Simulation summary

clean Ru(0001), ordered monolayer of the phosphonic acid C12H11O3P (R-PO(OH)2 → RPO3H* + ½ H2, R = biphenyl-4-yl), 3.97 molecules per nm², 2 per cell by optB88-vdW on rev-vdW-DF2 geometries (remark: not checked against measurements) => grafting energy per molecule from the vapour onto the ungrafted surface (favourable when negative) -2.98 eV
surface reaction cyclo[C(CCH)CCHCHCH](ads) → cyclo[C(CCH)CCCHCH](ads) + H(ads) on Ir(211) by rev-vdW-DF2 (remark: this method missed its lab check) => activation energy from the adsorbed reactant 1.27 eV
α-quartz silicon dioxide (P3<sub>2</sub>21), Cd-on-Si substitution, net spin 4 μB at charge +2 and 3 μB at charge +1, in a metastable form at charge +1 by r2SCAN (remark: the same atoms are lower as another defect; the spin is unsure; one charge would lose its carrier to a band; from an extrapolated curve; such values missed their lab check) => relaxation energy in charge state +2, from the equilibrium geometry of charge state +1 0.57 eV, Huang–Rhys factor in charge state +2, starting from the geometry of charge state +1 15
3C-silicon carbide (F-43m), Hf-on-C substitution by DD-RSH-CAM => lowest thermodynamically stable charge state 0.00 e
ligand-loss step Co(cyclo[CCHCHCHCH])(ad) → cyclo[CCHCHCHCH](ad) + Co(ad) on the Al/Co-terminated (110) facet of CoAl by harmonic transition-state theory on RPBE//rev-vdW-DF2 (remark: the saddle has no imaginary mode on a rigid slab) => log₁₀ of the forward rate constant k<sub>f</sub> (s⁻¹) at 200 °C 4.8, log₁₀ of the forward rate constant k<sub>f</sub> (s⁻¹) at 300 °C 6.3, log₁₀ of the forward rate constant k<sub>f</sub> (s⁻¹) at 400 °C 7.4
low-density a-InGaZnO<sub>4</sub> model with ρ = 5.53 g·cm⁻³, Ga atom (bonded to 4 O; 2.99 Å from the defect) at an O vacancy (charge +2; the missing O was bonded to 2 In and 1 Ga; nearest metals In at 2.5 Å, Ga at 3.0 Å, In at 3.0 Å, Zn at 3.1 Å and In at 3.3 Å) by HSE06 on r²SCAN geometries (remark: such values missed their lab check; a learned potential made the glass) => ⁷¹Ga quadrupole coupling C_Q (eQV_zz/h) -28.3 MHz
amorphous indium zinc oxide with an atomic In:Zn ratio of 2:1, In atom (bonded to 6 O; 3.79 Å from the defect) at interstitial H (charge +1; as a hydroxyl; nearest metals Zn at 2.3 Å, In at 2.6 Å, In at 2.6 Å, Zn at 2.6 Å and In at 2.9 Å) by r2SCAN (remark: such values missed their lab check, which had only other elements; a learned potential made the glass; the sign means little, as η is near 1) => indium-115 quadrupolar coupling C_Q 126 MHz, asymmetry parameter of the nuclear quadrupole interaction 0.90
clean W(110), reaction SiH2(NEt2)2 → SiH(NEt2)2* + H* (SiH2(NEt2)2 = bis(diethylamino)silane), 1.13 nm² cell, gas at 10 Pa by transition-state theory on r²SCAN+rVV10 (remark: this method missed its lab check on sticking probabilities; crowded by its periodic images) => Arrhenius activation energy of the reaction from the adsorbed state at 250 °C 0.08 eV, log10 of the frequency factor for reaction of the adsorbed molecule in s⁻¹ at 250 °C 13.4, log10 of the rate constant from the adsorbed state in s⁻¹ at 250 °C 12.6
H interstitial at the (101) twin boundary of C54-type TiSi<sub>2</sub>, one solute atom per 0.80 nm², with a the shortest axis and c the longest by PBEsol (remark: not checked against measurements) => segregation energy at the most stable site, relative to an interstitial site in bulk TiSi<sub>2</sub> (negative = favourable) 0.10 eV
isolated slab with 5 metal-atom layers built from bulk P21/c ZrO<sub>2</sub> in the (111) orientation, with 4 × (O replaced by 2 F) on each face per 49 Å² cell by r²SCAN+rVV10 (remark: not checked against measurements) => longitudinal surface stress along the 7.33 Å edge of the surface cell (negative if compressive) -0.09 N/m, in-plane surface stress normal to the 7.33 Å lattice vector (positive = tensile) 1.67 N/m, shear surface stress along the 7.33 Å cell edge (absolute value) 0.83 N/m
ionizing electron–Mo(CO)(NO) collision producing Mo(CO) + NO⁺ + 2e in the gas phase by CCSD(T)//ωB97X-D3(BJ) (remark: not checked against measurements; some of this molecule's thresholds have a large triples correction; a ground state's spin is unsure; spin-contaminated) => minimum energy thermochemically required for the reaction at 0 K 12.26 eV
amorphous indium gallium zinc oxide with an atomic ratio of In:Ga:Zn = 3:2:1, O atom (bonded to 1 In, 2 Ga and 1 Zn at 1.95 to 2.31 Å), defect-free, quenched sample 2 by r²SCAN with semicore states (remark: such values missed their lab check; a learned potential made the glass) => electric quadrupole coupling constant C_Q of the O-17 nucleus 3.15 MHz
zincblende gallium(III) arsenide, Ni interstitial by r²SCAN with HSE06 band edges (remark: a lower state may be missing; a further charge may be stable) => highest thermodynamically stable charge state 1 e, lowest thermodynamically stable charge state 0.00 e
the first transition state in the aqueous cleavage of the Si-C bond of SiF3-CH3 (a cluster model of a low-k organosilicate) by acid hydrolysis with H3O⁺, 4 further explicit waters, etchant at 1 mol/L, associative path; at this point: Si-O forms and H transfer by B3LYP-D4/C-PCM => Si–C(leaving group) distance 1.851 Å, imag. freq. (abs. value) 460 cm^-1, forming Si–O bond distance 1.933 Å, angle of the bond being formed to the leaving-group bond 91 °
amorphous indium gallium zinc oxide with an atomic ratio of In:Ga:Zn = 5:1:6, O atom (bonded to 3 In; to 2 In and 1 Zn without the defect; 2.71 Å from the defect) at interstitial H (charge -1; as H on metal; nearest metals Zn at 1.6 Å, In at 2.0 Å, Zn at 3.0 Å, Ga at 3.1 Å and Zn at 3.2 Å) by LAK on r²SCAN geometries (remark: such values missed their lab check; a learned potential made the glass; usually not the lowest form at this charge) => electric quadrupole coupling constant C_Q of the O-17 nucleus 2.63 MHz
amorphous indium gallium oxide with an atomic In:Ga ratio of 3:1, Ga atom (bonded to 5 O; 2.57 Å from the defect) at interstitial H (charge +1; as a hydroxyl; nearest metals In at 2.4 Å, Ga at 2.6 Å, In at 2.7 Å, In at 2.9 Å and Ga at 3.2 Å) by HSE06 on r²SCAN geometries (remark: such values missed their lab check; a learned potential made the glass) => ⁷¹Ga quadrupole coupling C_Q (eQV_zz/h) -17.3 MHz